Computed values

In the lab, Ga0.6In0.4P (alloy, F-43m) shows an optical gap of 1.85 eV (continuous film 3-3.5 nm thick on GaP(111), made by In ion implantation and annealing, optical absorption edge extrapolation). We ran OFR2 on Ga3 In2 P5 (R3m, #160) and found that its calculated lowest direct band-gap energy E_dir is 0.908 eV.

When S3 Se1 Te4 W4 (Pm, #6) is calculated with r2SCAN+rVV10 (remark: doubtful), the electron band mass is 0.62 m0.

When Mn1 O3 Sr2 (Immm, #71) (under uniaxial strain of +1% in the [010] direction, other dimensions fixed) is calculated with r2SCAN meta-GGA, the DOS within ~0.2 eV of EF is 0.101 states/eV per atom, the electron spin polarization in an energy window around EF is 5.01 %, the maximum local spin moment is 3.242 Bohr magnetons, the E(ε) − E(0) is 0.984 meV per atom and the stress along the uniaxial loading direction (positive for tension) is 2.264 GPa.

We ran AM05 on SrMgO2 (P4/mmm) and found that its electron band mass is 0.28 m0.